{"formula": "Ir thermal ALD on Ir(211) with Ir(C2H4)2(acac) as precursor, O3 as first co-reactant and H2 as second co-reactant", "case": "doses: 10 Pa for 2 s then 100 Pa for 10 s then 100 Pa for 10 s, with 5 s purges, acac: acetylacetonate", "xc": "a mean-field microkinetic model on rev-vdW-DF2 (worse than guessing on published processes)", "remark": "this model missed its lab check; every site acts as a step edge in the model; the model has no sink for the precursor's carbon, so any that stays limits growth; no growth of Ir; that may be false, as this functional puts deposition too far uphill", "net Ir growth per cycle (100 °C) [atoms/nm²]": 0.00}